Simulation summary

HSE06 predicts that HfO2 (polar orthorhombic, Pca2_1) co-doped with Al on 3.12% and Sc on 3.12% of cation sites, with charge-compensating vacancies on 1.56% of the O sublattice (0 GPa, Hf30AlScO63 quasirandom supercell, single configuration) (remark: not checked against measurements) has a lattice parameter a of 5.243 Å, a b-axis lattice parameter of 5.028 Å and a c-axis lattice parameter of 5.053 Å.